Calculated properties

Q: What does r2SCAN+D3(BJ) give for TaMoS4 (space group P1)?
A: The average DOS within approximately ±0.4 eV of the Fermi level is 0.435 states/eV per atom and the highest zone-center phonon frequency of the computed cell is 407.7 cm^-1.

Q: What does HSE06 give for tetragonal intermetallic Au2AgIn2Sn (space group P-4m2) (-0.75% biaxial strain in the (001) plane)?
A: The average DOS within approximately ±0.2 eV of the Fermi level is 0.273 states/eV per atom and the average in-plane stress (tensile positive) is -0.599 GPa.

Q: What does PBEsol give for tetragonal indium gallium phosphide In4GaP5 (space group I-4) (-4.5% uniaxial strain along [100])?
A: The total energy per atom referenced to zero strain is 10.68 meV atom⁻¹ and the uniaxial stress (tension positive) is -2.969 GPa.

Q: What does PET-OMAD-S (machine-learned potential) give for monoclinic SnPbSi2CGe3 (space group Cm)?
A: The bulk elastic modulus is 70 GPa.

Q: What does PBEsol give for monoclinic K2HSI (space group P2_1/m)?
A: The mean clamped-ion dielectric constant is 2.976 and the directionally averaged long-wavelength refractive index is 1.725.

Task: estimate the MACE-MPA-0 (machine-learned potential) result for LaScCu2O2Te2 (space group P4mm) (remark: doubtful: the cell is unstable against strain in DFT).
Answer: stiffness matrix element C11 126.2 GPa, stiffness matrix element C12 34.64 GPa, stiffness matrix element C13 41.34 GPa, stiffness matrix element C33 79.61 GPa and stiffness matrix element C44 -48.31 GPa

Q: What does PBEsol give for Mn2AlGe (space group I4mm) (on the lattice of Mn2GaGe)?
A: The average DOS within approximately ±0.2 eV of the Fermi level is 0.623 states/eV per atom and the mean carrier speed at the Fermi energy is 2.072 10⁵ m/s.

Q: What does LDA give for hexagonal Pd2Ge (space group P-62m)?
A: The average DOS within approximately ±0.4 eV of the Fermi level is 0.233 states/eV per atom.

Q: What does r2SCAN+D4 give for SrZn2GaSi (space group I4mm) (+2.4% uniaxial strain along [100])?
A: The calculated bandgap energy is 0.00 eV.

Q: What does r²SCAN give for trigonal lithium yttrium sulfide LiYS2 (space group P-3m1)?
A: The V/N is 20.7 Å3/atom.

Q: What does r²SCAN give for trigonal Pb2SSe2Te (space group P3m1) (remark: doubtful: it includes the strain energy of another functional's geometry)?
A: The formation energy from the elements is -0.16 eV/atom.

Q: What does HSE06 give for tetragonal intermetallic CaAuZn3 (space group I4mm)?
A: The formation energy from the elements is -0.36 eV/atom.

Task: estimate the r²SCAN result for tetragonal gold gallium selenide AuGaSe2 (space group I-42d).
Answer: V/N 24.5 Å3/atom

Task: estimate the r2SCAN+SOC result for AgLaPt (space group P4/nmm).
Answer: formation energy from the elements -0.83 eV/atom

Q: What does PBEsol give for In2ScAl2N5 (space group R3m)?
A: The bulk elastic modulus is 158 GPa.

Task: estimate the PET-OMat-S (machine-learned potential) result for trigonal intermetallic Y2ZrRh3 (space group P-3m1).
Answer: stiffness matrix element C44 35.24 GPa, Poisson's ratio (Hill) 0.366, longitudinal wave velocity of the polycrystalline aggregate 4.521 km/s, transverse acoustic velocity v_T in polycrystalline form 2.078 km/s and Debye temperature from elastic wave velocities 259.4 K

Q: What does LDA give for rhombohedral rubidium indium oxide RbInO2 (space group R-3m) (remark: without LO-TO splitting)?
A: The highest optical phonon frequency at Γ is 482 cm^-1.

Q: What does optB88-vdW give for cubic barium strontium oxide BaSr3O4 (space group Pm-3m) (+1% biaxial strain in the (001) plane) (remark: without LO-TO splitting)?
A: The highest optical phonon frequency at Γ is 317 cm^-1.

Q: What does HSE06 give for orthorhombic La3P2Te (space group Immm)?
A: The calculated bandgap energy is 0.00 eV.

Task: estimate the HSE06 result for monoclinic MoSn3S6Se2 (space group C2/m).
Answer: calculated bandgap energy 0.00 eV

Q: What does N12-SX give for rhombohedral ZnInAsSe (space group R3m)?
A: The calculated smallest direct gap is 1.054 eV.

Q: What does rev-vdW-DF2 give for MoRh2 (space group Immm)?
A: The formation energy from the elements is -0.17 eV/atom.

Task: estimate the AM05 result for hexagonal zirconium molybdenum phosphide ZrMoP (space group P-62m).
Answer: formation energy from the elements -1.10 eV/atom

Q: What does optB88-vdW give for trigonal hafnium oxide Hf2O (space group P-3m1)?
A: The calculated bandgap energy is 0.00 eV.

Q: What does r²SCAN give for tetragonal lithium indium selenide LiInSe2 (space group I4_1/amd)?
A: The electron effective mass is 0.45 m_0.

Task: estimate the Stillinger-Weber (force field) result for monoclinic CdZn5SSe5 (space group Cm) (+2.4% shear strain between [001] and [010]).
Answer: total energy per atom referenced to zero strain 1.294 meV atom⁻¹ and tangential stress 0.746 GPa

Task: estimate the PBEsol result for Cr3Si-type Ta3Pt.
Answer: formation energy from the elements -0.43 eV/atom

Q: What does PBEsol give for rhombohedral Al5P3As2 (space group R3m)?
A: The n_e − n_o is -0.003.

Task: estimate the r2SCAN+rVV10+SOC result for LiCd2AlS4 (space group I-42m).
Answer: V/N 22.2 Å3/atom

Task: estimate the optB88-vdW result for orthorhombic Ba3Br2Cl4 (space group Amm2).
Answer: electron effective mass 0.56 m_0

Q: What does optB88-vdW give for trigonal Na2TeI6 (space group P-31m)?
A: The hole effective mass (harmonic mean over directions) is 1.042 m_0.

Q: What does r²SCAN give for monoclinic Zn2SnTe2Se2 (space group P2) (at 4 GPa) (remark: without LO-TO splitting)?
A: The highest optical phonon frequency at Γ is 230 cm^-1.